First-principles data

Ra3Ti2S7 (I4/mmm) / r²SCAN+rVV10 / mean Ra Bader volume 29.3 Å3 / mean Ti Bader volume 8.9 Å3 / mean S Bader volume 27.6 Å3
Ac2Rh (R-3m) / r²SCAN+rVV10 / mean Ac Bader volume 37.5 Å3 / mean Rh Bader volume 33.2 Å3
Cs2NiF6 (Fm-3m) / r²SCAN+U / mean Cs Bader volume 34.6 Å3 / mean Ni Bader volume 6.0 Å3 / mean F Bader volume 15.1 Å3
Y2AgGe (Amm2) / r²SCAN / mean Y Bader volume 17.2 Å3 / mean Ag Bader volume 30.7 Å3 / mean Ge Bader volume 31.5 Å3
WFeNi2 (I-4m2) / r²SCAN / mean W Bader volume 14.1 Å3 / mean Fe Bader volume 10.8 Å3 / mean Ni Bader volume 11.2 Å3
Bi2Cu2HfO4S2 (I4/mmm) / r²SCAN / mean Bi Bader volume 17.8 Å3 / mean Cu Bader volume 11.8 Å3 / mean Hf Bader volume 10.1 Å3 / mean O Bader volume 11.9 Å3 / mean S Bader volume 21.1 Å3
TlPdPu2S4 (Cmcm) / r²SCAN / mean Tl Bader volume 29.0 Å3 / mean Pd Bader volume 18.9 Å3 / mean Pu Bader volume 20.0 Å3 / mean S Bader volume 26.2 Å3
C12H21CuN2Si (P-1) / r²SCAN+rVV10 / mean N Bader volume 12.2 Å3 / mean H Bader volume 6.9 Å3 / mean Cu Bader volume 19.0 Å3 / mean Si Bader volume 3.9 Å3 / mean C Bader volume 10.5 Å3
K4PbPu3O12 (R-3) / r²SCAN+U / mean K Bader volume 18.7 Å3 / mean Pb Bader volume 19.8 Å3 / mean Pu Bader volume 14.0 Å3 / mean O Bader volume 15.3 Å3
YSc3Pd8Sn4 (R-3m) / r²SCAN / mean Y Bader volume 14.5 Å3 / mean Sc Bader volume 10.5 Å3 / mean Pd Bader volume 20.3 Å3 / mean Sn Bader volume 20.0 Å3
CaGa2As2 (R-3m) / r²SCAN / mean Ca Bader volume 14.1 Å3 / mean Ga Bader volume 18.7 Å3 / mean As Bader volume 31.5 Å3
Cs4Pb3Cl10 (I4/mmm) / r²SCAN+rVV10 / mean Cs Bader volume 42.1 Å3 / mean Pb Bader volume 22.6 Å3 / mean Cl Bader volume 36.4 Å3
Cu7Ag3 (P4/mmm) / r²SCAN / mean Cu Bader volume 11.7 Å3 / mean Ag Bader volume 16.8 Å3
Fe6Ni5Rh (Cmmm) / r²SCAN / mean Fe Bader volume 10.7 Å3 / mean Ni Bader volume 11.7 Å3 / mean Rh Bader volume 15.7 Å3
Fr3La(PO4)2 (P-3m1) / r²SCAN / mean Fr Bader volume 37.1 Å3 / mean La Bader volume 19.1 Å3 / mean P Bader volume 2.8 Å3 / mean O Bader volume 17.2 Å3
La12GeSi5 (Immm) / r²SCAN / mean La Bader volume 28.9 Å3 / mean Ge Bader volume 40.8 Å3 / mean Si Bader volume 29.7 Å3
Li2MgRhO4 (P2/m) / r²SCAN / mean Li Bader volume 3.0 Å3 / mean Mg Bader volume 4.3 Å3 / mean Rh Bader volume 10.8 Å3 / mean O Bader volume 12.9 Å3
ZrFeIr (Imma) / r²SCAN / mean Zr Bader volume 13.7 Å3 / mean Fe Bader volume 12.6 Å3 / mean Ir Bader volume 21.4 Å3
ErB2C2 (P4/mbm) / r²SCAN / mean Er Bader volume 13.6 Å3 / mean B Bader volume 3.5 Å3 / mean C Bader volume 14.4 Å3
Y4UAs5 (I4/m) / r²SCAN / mean Y Bader volume 15.7 Å3 / mean U Bader volume 21.9 Å3 / mean As Bader volume 32.7 Å3
Pu(BH4)2 (R-3m) / r²SCAN / mean Pu Bader volume 21.2 Å3 / mean B Bader volume 3.3 Å3 / mean H Bader volume 8.0 Å3
Sr2Pt6GeSi (C2/m) / r²SCAN / mean Sr Bader volume 18.5 Å3 / mean Pt Bader volume 23.9 Å3 / mean Ge Bader volume 14.9 Å3 / mean Si Bader volume 10.0 Å3
Zr2Fe12As7 (Pm) / r²SCAN / mean Zr Bader volume 14.2 Å3 / mean Fe Bader volume 11.7 Å3 / mean As Bader volume 18.6 Å3
C2H8NBr (P21/m) / r²SCAN+rVV10 / mean C Bader volume 9.0 Å3 / mean H Bader volume 5.1 Å3 / mean N Bader volume 12.9 Å3 / mean Br Bader volume 40.3 Å3